DFT results

We ran LDA on orthorhombic Zn2BeTe3 (Cmc21, no. 36) and found that its V/N is 24.8 Å3/atom.